DFT results

DFT-r2SCAN run on LaMg₂Ni₉ (11-20) surface (R-3m) finished: WF = 3.8 eV
DFT-r2SCAN run on SrZr2N3 (P-3m1), (0001) surface finished: WF = 3.2 eV